Computed values

Crystal	System	Functional	Remark	Result
(101) surface of α-cristobalite SiO<sub>2</sub> with 4.9 Q³ silanols/nm²	band of the Si-O stretch of O bonded to Al and Si (mixed with the Al-O stretch of O bonded to Al and Si; one mode per cell) at the reacting site after the step O-SiMe3* + Al2Me6 → O-Al2Me5* + SiMe4 (earlier: SiMe3(NMe2) binds at O-H and loses NMe2 as HNMe2), slab model with a cell area of 1.6 nm²	GGA-PBEsol	not checked against measurements; the product may have lower forms; rough, from few k-points	IR intensity per cell summed over both in-plane directions 26 km/mol
H/Si(100)-(2×1) at 1 ML coverage (one H on each dimerized Si)	band of the rock of CH3 bonded to N (the 2nd highest in wavenumber of 3 such; one mode per cell) at the reacting site after the step Si-H* + Mo(NtBu)2(NMe2)2 → Si-Mo(NtBu)2(NMe2)* + HNMe2, slab model with a cell area of 1.2 nm²	rev-vdW-DF2	not checked against measurements; the product may have lower forms	integrated IR absorption intensity per cell, polarised along the surface normal 0.2 km/mol
aminated monoclinic HfO2(001), with 3.8 bridging NH2 and 3.8 bridging OH per nm²	band of the bend of OH bonded to three Hf (mixed with the twist of NH2 bonded to two Hf; the lower in wavenumber of 2 such; one mode per cell) at the reacting site after the step N-H* + HfCl4 → N-HfCl3* + HCl, 1.1 nm² cell	GGA-PBEsol	not checked against measurements; the product may have lower forms	integrated IR absorption intensity per cell, polarised along the surface normal 1.4 km/mol